{"formula": "TiSSe", "sg": "P-3m1", "xc": "r²SCAN+D3(BJ)", "incompressibility [GPa]": 41}
{"formula": "ZrTaC2", "sg": "P4/mmm", "xc": "DFT-PBE", "incompressibility [GPa]": 278}
{"formula": "PtAu", "sg": "R-3m", "xc": "DFT-r2SCAN", "incompressibility [GPa]": 210}
{"formula": "TiNbS4", "sg": "Cmmm", "xc": "PET-OMat-S (machine-learned potential)", "incompressibility [GPa]": 86}
{"formula": "simple cubic elemental bismuth", "sg": "Pm-3m", "xc": "DFT (LDA)", "incompressibility [GPa]": 58, "observed": "Bi (R-3m): bulk modulus 30 GPa"}
{"formula": "SnSi7C8", "sg": "P3m1", "xc": "MACE-MPA-0 (machine-learned potential)", "incompressibility [GPa]": 204}
{"formula": "CsAu3O2", "sg": "P-3m1", "xc": "DFT-PBE", "incompressibility [GPa]": 9}
{"formula": "SnGe3Si2N8", "sg": "Pm", "xc": "PET-OMat-S (machine-learned potential)", "incompressibility [GPa]": 139}
{"formula": "Y3GaN4", "sg": "R-3m", "xc": "DFT-r2SCAN", "incompressibility [GPa]": 176}
{"formula": "KCuAgI3", "sg": "Pmm2", "xc": "PET-MAD-S 1.6 (machine-learned potential)", "incompressibility [GPa]": 24}
{"formula": "zinc-blende aluminium phosphide", "xc": "DFT-PBE", "incompressibility [GPa]": 82, "observed": "bulk modulus 95 GPa"}
{"formula": "VNbC2", "sg": "P4/mmm", "xc": "DFT-PBEsol", "incompressibility [GPa]": 319}